TaSiC2 in R3m, no. 160, (11-20)-oriented surface, 6.4 Å thick film | r2SCAN meta-GGA | electron affinity 4.05 eV
GaAsP2 in Cm | PET-OMat-S+D3(BJ) (machine-learned potential) | average volume per atom 19.0 Å3/atom
rutile MgF2 in P42/mnm, (001) surface, 6.0 Å film | DFT-LDA | electron affinity 2.28 eV
Si in Ia-3, (001) surface, 6.7 Å film, hydrogen-capped | PBE+rVV10L (remark: doubtful: it includes the strain energy of another functional's geometry) | γ (relative to bulk and molecular H2) 0.222 J m-2